{"formula": "InGe₂TaO₈", "sg": "C2/c, #15", "xc": "r²SCAN", "volumetric mass density [g/cm3]": 7.45, "energy above the lowest-energy combination of other phases [meV per atom]": 50, "E_coh [eV atom⁻¹]": 5.58}
{"formula": "Cs₂ZnO₂", "sg": "I4/mmm, #139", "xc": "r²SCAN", "volumetric mass density [g/cm3]": 4.50, "energy above the lowest-energy combination of other phases [meV per atom]": 31, "E_coh [eV atom⁻¹]": 3.11}
{"formula": "aluminum-doped 4H-SiC with a doping concentration of 10^17.5 cm⁻³, grown at 1400 °C and anion share 1", "xc": "HSE06 defect energies in mass action", "remark": "an upper limit", "decimal logarithm of the compensation charge density in cm⁻³": 12}
{"formula": "four-coordinate F adjacent to Si in HfO₂ (Δμ(O) = −3 eV)", "xc": "VASP (PBEsol, Makov-Payne)", "adiabatic detrapping energy of the first captured electron [eV]": 0.646, "optical trap energy of the first electron [eV]": 2.39}